First-principles data

Calculations on SiSSe (P2₁/c) with HSE06+D3(BJ) yield a calculated band gap of 3.56 eV.

With GW (G0W0 from r²SCAN), we obtain for ZnO (P6₃mc) (+0.5% (112̄0) biaxial strain) a calculated band gap of 2.20 eV. When unstrained ZnO (phase not stated) is measured, the band gap is 3.2 eV (near room temperature).

Calculations on W3MoSe4Te4 (Pmm2) with HSE06 yield a calculated band gap of 1.33 eV.

Calculations on HfZr₂SiO₈ (I4̄2m) with HSE06 yield a calculated band gap of 5.77 eV.

With HSE06, we obtain for ordered Mg₀.₅Hg₀.₅Se (I4̄2d) (-1% [001] uniaxial strain) a calculated band gap of 1.62 eV.

With DD-r²SCANH, we obtain for Cs₆OTe₂ (Fm3̄m) a calculated band gap of 3.29 eV.

With LAK, we obtain for KNO2 (Amm2) a calculated band gap of 2.41 eV.

With RS-DDH, we obtain for Li₃SbSe₃S (Cm) a calculated band gap of 3.06 eV.